First-principles data

r2SCAN+rVV10 run on C12H20CoN6O8S2 (C2/m) finished: other spins edge below the valence band top = 0.83 eV, other spins edge above the conduction band bottom = 0.00 eV
r²SCAN run on Pd14GaAl (P4/mmm) finished: mean interband ε2 from 800 to 2500 nm = 49
r²SCAN run on Ba2CuO2Cl (R-3m) finished: gap slope with pressure = -6.8 meV/GPa, theoretical gap slope with log volume = 0.32 eV, theoretical least direct gap slope with log volume = 0.32 eV, hydrostatic bulk modulus = 46.8 GPa
r²SCAN run on AlAgLa₆ (No. 139) (remark: metallic, and in good metals electrons carry most of the heat) finished: bulk over shear modulus = 2.01, longitudinal sound speed = 3.14 km/s, transverse sound speed = 1.72 km/s, mean sound speed = 1.92 km/s, Debye temperature = 180 K, minimum lattice thermal conductivity = 0.37 W/(m K)